{"formula": "InGaZnO4 (amorphous, low density, 5.24 g/cm³)", "case": "O atom (neighbours Zn at 2.03 Å (which has 4 O), Zn at 2.05 Å (4 O), In at 2.16 Å (5 O), In at 2.26 Å (5 O); 2.39 Å from the defect) at interstitial H (charge 0; as H on metal; nearest metals Zn at 1.7 Å, Zn at 1.8 Å, In at 3.0 Å, Zn at 3.1 Å and Ga at 3.5 Å)", "xc": "LAK on r²SCAN geometries", "remark": "a learned potential made the glass; the structure isn't a minimum in HSE06; this form is never the stable one in HSE06", "Fermi contact coupling A_iso of ¹⁷O [MHz]": -45.1, "smallest-magnitude principal component of the oxygen-17 hyperfine interaction [MHz]": -22.8, "intermediate-magnitude ¹⁷O A-tensor principal component [MHz]": -23.3, "largest-magnitude principal component of the oxygen-17 hyperfine interaction [MHz]": -89.3}